HSE06-D3(BJ)//r2SCAN+rVV10 run on β-Si3N4(0001) with 6.0 OH and 6.0 NH per nm², etch step (*N)2(*NH)Si(OH) + HF(g) + NH3(g) → (*N)2SiF(OH)···*NH2 + NH3(g) (HF adding across the Si-N back bond (to *NH), with NH3 as the proton's relay), 1.50 nm² cell (remark: not checked against measurements; a proton is already shared or passed in the adsorbed state; the surface is metastable, as it has a lower form) finished: co-adsorption energy of both molecules before reaction (negative if bound) = -1.43 eV